First-principles data

Formula  Symmetry  Functional  Result
SrNb2O6  P-31m  DFT-r2SCAN  average Bader charge of Sr 1.72 e; average Bader charge of Nb 2.86 e; average Bader charge of O -1.24 e
SrCu7Zn5  Imm2  DFT-r2SCAN  average Bader charge of Sr 1.35 e; average Bader charge of Cu -0.17 e; average Bader charge of Zn -0.04 e
MgFeGe  Pnma  DFT-r2SCAN  average Bader charge of Mg 1.60 e; average Bader charge of Fe -0.04 e; average Bader charge of Ge -1.56 e
RbYCuSe3  P21/m  r²SCAN+rVV10  average Bader charge of Rb 0.81 e; average Bader charge of Y 1.94 e; average Bader charge of Cu 0.44 e; average Bader charge of Se -1.06 e
AlIrO4  Cmmm  DFT-r2SCAN  average Bader charge of Al 2.59 e; average Bader charge of Ir 2.12 e; average Bader charge of O -1.18 e
Au8ZnGa2  P-1  DFT-r2SCAN  average Bader charge of Au -0.28 e; average Bader charge of Zn 0.70 e; average Bader charge of Ga 0.78 e
KMnNpTe3  P21/m  r²SCAN+rVV10  average Bader charge of K 0.81 e; average Bader charge of Mn 0.86 e; average Bader charge of Np 1.66 e; average Bader charge of Te -1.11 e
Ba2Cr5S10  P-1  DFT-r2SCAN  average Bader charge of Ba 1.56 e; average Bader charge of Cr 1.39 e; average Bader charge of S -1.01 e
CsYBeF6  P21/m  DFT-r2SCAN  average Bader charge of Cs 0.93 e; average Bader charge of Y 2.43 e; average Bader charge of Be 1.78 e; average Bader charge of F -0.86 e
Mg3MnH7  P63/mmc  DFT-r2SCAN  average Bader charge of Mg 1.67 e; average Bader charge of Mn 0.05 e; average Bader charge of H -0.72 e
SnP4O12  C2/c  DFT-r2SCAN  average Bader charge of Sn 2.79 e; average Bader charge of P 3.89 e; average Bader charge of O -1.53 e
Sr2RhCu3  Fmmm  DFT-r2SCAN  average Bader charge of Sr 1.36 e; average Bader charge of Rh -1.14 e; average Bader charge of Cu -0.52 e
MgNiRh2  P4/mmm  DFT-r2SCAN  average Bader charge of Mg 1.60 e; average Bader charge of Ni 0.12 e; average Bader charge of Rh -0.86 e
TlV2Cl6  C2/m  r²SCAN+U+rVV10  average Bader charge of Tl 0.80 e; average Bader charge of V 1.63 e; average Bader charge of Cl -0.68 e
Li2Al(CO3)(PO4)  P21/m  DFT-r2SCAN  average Bader charge of Li 0.92 e; average Bader charge of Al 2.61 e; average Bader charge of C 2.37 e; average Bader charge of P 3.92 e; average Bader charge of O -1.53 e
Y4Ru2Rh  R-3m  DFT-r2SCAN  average Bader charge of Y 1.45 e; average Bader charge of Ru -2.15 e; average Bader charge of Rh -1.52 e
Pd2Pt3Ag  P-3m1  DFT-r2SCAN  average Bader charge of Pd 0.11 e; average Bader charge of Pt -0.15 e; average Bader charge of Ag 0.21 e
Sr2ZnSbO6  R-3  DFT-r2SCAN  average Bader charge of Sr 1.64 e; average Bader charge of Zn 1.48 e; average Bader charge of Sb 3.03 e; average Bader charge of O -1.30 e
Rb2CaBe2S4  C2/m  DFT-r2SCAN  average Bader charge of Rb 0.81 e; average Bader charge of Ca 1.50 e; average Bader charge of Be 1.68 e; average Bader charge of S -1.62 e
Mg14CoMnO16  Pmmm  r²SCAN+U  average Bader charge of Mg 1.74 e; average Bader charge of Co 1.31 e; average Bader charge of Mn 1.47 e; average Bader charge of O -1.70 e
LaY2Rh  Cmcm  DFT-r2SCAN  average Bader charge of La 0.61 e; average Bader charge of Y 0.96 e; average Bader charge of Rh -2.54 e
La3AlGe3  Imm2  DFT-r2SCAN  average Bader charge of La 1.26 e; average Bader charge of Al 0.75 e; average Bader charge of Ge -1.52 e
LaNiRu  Imma  DFT-r2SCAN  average Bader charge of La 1.21 e; average Bader charge of Ni -0.48 e; average Bader charge of Ru -0.73 e
C8H20Br4N2Pb  P21/c  r²SCAN+rVV10  average Bader charge of N -1.13 e; average Bader charge of H 0.15 e; average Bader charge of Pb 1.18 e; average Bader charge of C 0.09 e; average Bader charge of Br -0.68 e
CaPtAgAl5  Imm2  DFT-r2SCAN  average Bader charge of Ca 1.42 e; average Bader charge of Pt -4.25 e; average Bader charge of Ag -2.58 e; average Bader charge of Al 1.08 e
HgVTeO6  C2/c  DFT-r2SCAN  average Bader charge of Hg 1.20 e; average Bader charge of V 2.19 e; average Bader charge of Te 3.37 e; average Bader charge of O -1.13 e
Ba6Bi2SbAs  P21/c  r²SCAN+rVV10  average Bader charge of Ba 1.27 e; average Bader charge of Bi -1.88 e; average Bader charge of Sb -1.90 e; average Bader charge of As -1.93 e
PtInAl  Pnma  DFT-r2SCAN  average Bader charge of Pt -2.57 e; average Bader charge of In 0.66 e; average Bader charge of Al 1.91 e
V12Ga3Ge  Pmmm  DFT-r2SCAN  average Bader charge of V 0.41 e; average Bader charge of Ga -1.18 e; average Bader charge of Ge -1.41 e
CuAu8Sn2  Immm  DFT-r2SCAN  average Bader charge of Cu 0.41 e; average Bader charge of Au -0.26 e; average Bader charge of Sn 0.85 e
EuPb3  Pm-3m  DFT-r2SCAN  average Bader charge of Eu 1.22 e; average Bader charge of Pb -0.41 e
MnFe3Al4  P4/mmm  DFT-r2SCAN  average Bader charge of Mn -0.53 e; average Bader charge of Fe -0.90 e; average Bader charge of Al 0.80 e